{"formula": "CH3OH* → CH3O* + H* step on the (111) facet of Ir precovered with 1.9 hfac per nm²", "case": "1.61 nm² cell, hfac: hexafluoroacetylacetonate", "xc": "rev-vdW-DF2", "remark": "the barrier may be too high, as the path starts above the reactants' lowest state", "transition-state O–H bond length for the bond being broken [Å]": 1.45, "imaginary frequency of the transition state (magnitude, rigid slab) [cm^-1]": 970, "transition-state net Bader charge of the adsorbate [e]": -0.14, "ΔE_ZPE‡ for the forward reaction [eV]": -0.21}
{"formula": "transfer of one hydrogen atom from CH3OH* to the surface, leaving CH3O*, on Ru(10-15) initially covered with 1.8 EtCp groups/nm²", "case": "1.69 nm² cell", "xc": "rev-vdW-DF2", "transition-state O–H bond length for the bond being broken [Å]": 1.36, "imaginary frequency of the transition state (magnitude, rigid slab) [cm^-1]": 1039, "transition-state net Bader charge of the adsorbate [e]": -0.36, "ΔE_ZPE‡ for the forward reaction [eV]": -0.20}
{"formula": "decomposition of HCOOH* to HCOO* + H* over Rh(111) in the presence of coadsorbed cyclopentadienyl (Cp) at 1.3 nm⁻²", "case": "1.57 nm² cell", "xc": "rev-vdW-DF2", "transition-state O–H bond length for the bond being broken [Å]": 1.42, "imaginary frequency of the transition state (magnitude, rigid slab) [cm^-1]": 831, "transition-state net Bader charge of the adsorbate [e]": -0.38, "ΔE_ZPE‡ for the forward reaction [eV]": -0.19}